Calculated properties

Task: estimate the transition-state theory on HSE06-D3(BJ)//r2SCAN+rVV10 result for 3-hexyne adsorbed on methyl-terminated amorphous SiO2 with residual OH (2.8 Si-CH3 and 1.4 OH per nm²), a model of SiOCH (A = 1.45 nm² per cell) (remark: not checked against measurements; one patch of a glass that a learned potential made; the slab may have a lower form).
Answer: activation energy for molecular desorption from the Arrhenius equation at 250 °C 0.74 eV, log10 k_des (k_des in s⁻¹) for desorption of the intact molecule at 150 °C 7.8, log10 k_des (k_des in s⁻¹) for desorption of the intact molecule at 250 °C 9.5, log10 k_des (k_des in s⁻¹) for desorption of the intact molecule at 350 °C 10.7 and log10 k_des (k_des in s⁻¹) for desorption of the intact molecule at 450 °C 11.4

Task: estimate the transition-state theory on rev-vdW-DF2//r2SCAN+rVV10 result for (diisopropylamino)silane adsorbed on a full inhibitor layer of (dimethylamino)trimethylsilane (bound by SiMe3(NMe2) → SiC5H14N* + ½ H2; 2.0 per nm²), less one molecule per cell, on bare W(110) (1.48 nm² cell) (remark: not checked against measurements; with estimated vibrations).
Answer: activation energy for molecular desorption from the Arrhenius equation at 250 °C 3.15 eV, log10 k_des (k_des in s⁻¹) for desorption of the intact molecule at 150 °C -18.8, log10 k_des (k_des in s⁻¹) for desorption of the intact molecule at 250 °C -11.6 and log10 k_des (k_des in s⁻¹) for desorption of the intact molecule at 350 °C -6.7

Q: What does transition-state theory on HSE06-D3(BJ)//r2SCAN+rVV10 give for MoOF4 adsorbed on a full inhibitor layer of acetic acid (bound by AcOH + NH2* → C2H3O2* + NH3; 4.3 per nm²), less one molecule per cell, on amorphous Si3N4 with 4.3 NH2 and 4.3 NH per nm² (1.16 nm² cell) (remark: not checked against measurements; one patch of a glass that a learned potential made; the slab has a lower form; with estimated vibrations)?
A: The activation energy for molecular desorption from the Arrhenius equation at 400 °C is 1.16 eV, the log10 k_des (k_des in s⁻¹) for desorption of the intact molecule at 250 °C is 5.8, the log10 k_des (k_des in s⁻¹) for desorption of the intact molecule at 400 °C is 8.3 and the log10 k_des (k_des in s⁻¹) for desorption of the intact molecule at 550 °C is 9.8.